* Zr2AsSe6 (C2/m, No. 12): r²SCAN+rVV10 mean Bader charge (Zr) 2.01 e, mean Bader charge (As) 0.67 e, mean Bader charge (Se) -0.78 e
* ZrFe4P2 (P42/mnm): DFT-r2SCAN density 6.96 g/cm³
* CsMoF6 (Immm, No. 71): r²SCAN+U nearest neighbours (Mo–F) 1.88 Å, nearest neighbours (Cs–F) 2.98 Å
* Ba3Nb2O5S2 (I4/mmm, No. 139): DFT-r2SCAN mean Bader charge (Ba) 1.50 e, mean Bader charge (Nb) 2.37 e, mean Bader charge (O) -1.32 e, mean Bader charge (S) -1.32 e
* Sc6Mn2In (Immm): DFT-r2SCAN mean Bader basin volume (Sc) 15.6 Å³, mean Bader basin volume (Mn) 30.7 Å³, mean Bader basin volume (In) 41.8 Å³
* C10H7Br5O2 (Cc): r²SCAN+rVV10 mean Bader charge (C) 0.20 e, mean Bader charge (H) 0.06 e, mean Bader charge (O) -1.19 e, mean Bader charge (Br) 0.00 e
* Pt5Ag3 (C2/m, No. 12): DFT-r2SCAN formation energy -0.01 eV/atom
* Ag2Sn2Bi (P4/mbm): DFT-r2SCAN colour CIELAB (L*) 91, colour CIELAB (a*) 0.00, colour CIELAB (b*) 2, colour CIELAB (C*) 2